Calculated properties

At the r2SCAN level, Ta3NbTi2C6 (P3m1) shows a formation enthalpy of -0.87 eV per atom.
According to PBEsol, TiVC (R-3m) (remark: without LO-TO splitting) has a maximum zone-center phonon frequency (no LO-TO splitting) of 705 cm⁻¹.
At the HISS level, the Hf-Ta-Al compound Hf2Ta2Al3 (P6/mmm, hexagonal) (remark: without LO-TO splitting) shows a maximum zone-center phonon frequency (no LO-TO splitting) of 496 cm⁻¹.
According to PBEsol, the barium strontium mercury antimonide BaSrHgSb2 (Cmc21, orthorhombic) (remark: without LO-TO splitting) has a maximum zone-center phonon frequency (no LO-TO splitting) of 151 cm⁻¹.